Computed values

compound	space group	method	remark	result
Fe2RhBO6	P212121	r2SCAN+U	-	largest atomic magnetic moment 3.83 μB; μ0M 0.00 T; min(E_non-FM) − EFM -150.3 meV per magnetic atom
Fe7Be6Al	P4/mmm	DFT-r2SCAN	the magnetic order is undecided	largest atomic magnetic moment 2.47 μB; μ0M 0.21 T; magnitude of the spin polarization at the Fermi level 0.00 %; min(E_non-FM) − EFM -10 meV per magnetic atom
PbGd8O13	C2/m	DFT-r2SCAN	the magnetic order is undecided	largest atomic magnetic moment 6.85 μB; μ0M 0.17 T; min(E_non-FM) − EFM -4 meV per magnetic atom
Ca13Pb2Ti15Tc2O48	P1	DFT-r2SCAN	the magnetic order is undecided	largest atomic magnetic moment 0.90 μB; min(E_non-FM) − EFM 0.0 meV per magnetic atom